Simulation summary

r²SCAN+rVV10 gives Rb2PtS2 (Immm) an energy of formation of -1.1 eV/atom. DFT-r2SCAN gives Ca2BeSi2O7 (P-42_1m, tetragonal) an energy of formation of -3.2 eV/atom. DFT-r2SCAN gives Ba4GaSbO8 (Cmmm, orthorhombic) an energy of formation of -2.6 eV/atom. r²SCAN+U gives double perovskite CaMnTi2O6 (P4_2mc, tetragonal) an energy of formation of -3.1 eV/atom. r²SCAN+U predicts that BiCoRuO6 (P312, trigonal) has an energy of formation of -1.2 eV/atom. r²SCAN+rVV10 predicts that InSbTe2 (R3m, rhombohedral) has an energy of formation of -0.2 eV/atom. DFT-r2SCAN gives Er2SiO4S (Cmce) an energy of formation of -3.4 eV/atom. r²SCAN+U gives orthorhombic samarium manganite an energy of formation of -3.0 eV/atom. DFT-r2SCAN gives Ca2La3Sb3O14 (R-3m, rhombohedral) an energy of formation of -2.8 eV/atom. DFT-r2SCAN predicts that NaGdMgWO6 (P21) has an energy of formation of -2.9 eV/atom. DFT-r2SCAN predicts that LiAlSi2O6·H2O (P1, triclinic) has an energy of formation of -2.6 eV/atom. r²SCAN+rVV10 gives Sn2(SO4)3 (R-3, rhombohedral) an energy of formation of -1.5 eV/atom. DFT-r2SCAN predicts that BiIrTe (P2_13, cubic) has an energy of formation of -0.3 eV/atom. DFT-r2SCAN predicts that NaTeF5 (sodium pentafluorotellurate(IV)) (Pnma, orthorhombic) has an energy of formation of -2.5 eV/atom. DFT-r2SCAN gives α-dysprosium(III) sulfide an energy of formation of -2.4 eV/atom. DFT-r2SCAN gives epsilon-nickel nitride an energy of formation of 0.0 eV/atom. r²SCAN+U gives Ca3CoRhO6 (P-1, triclinic) an energy of formation of -2.3 eV/atom. r²SCAN+U gives Mg2MnF6 (P-31m, trigonal) an energy of formation of -3.5 eV/atom. DFT-r2SCAN gives MgGaON (Pca2_1, orthorhombic) an energy of formation of -1.7 eV/atom. DFT-r2SCAN gives ordered Cd0.2Zn0.8Se (R3m, rhombohedral) an energy of formation of -0.8 eV/atom. r²SCAN+rVV10 predicts that CaV2O2F8 (C2/m, monoclinic) has an energy of formation of -3.2 eV/atom. DFT-r2SCAN gives HfMoP (P-62m, hexagonal) an energy of formation of -1.0 eV/atom. DFT-r2SCAN predicts that Sr3Al2N4 (Pnna, orthorhombic) has an energy of formation of -1.2 eV/atom. r²SCAN+U predicts that MgWF6 (R-3, rhombohedral) has an energy of formation of -3.1 eV/atom.